chlorine substituting for oxygen in amorphous InGaZnO4 generated with a cooling rate of 270 K/ps, O site, defect-free cell: d(O–Ga) = 1.83 Å, d(O–Zn) = 2.02 Å, d(O–In) = 2.14, 2.21 Å by HISS (remark: a learned potential made the glass; not checked against measurements; one site in one model) => reaction energy Er for occupying the vacant O site from ½Cl2 (charge state going from 0 to +1, electron chemical potential at the CBM, negative if downhill) -0.84 eV, reaction energy Er for occupying the vacant O site from ½Cl2 (charge state going from +2 to +1, electron chemical potential at the CBM, negative if downhill) -1.97 eV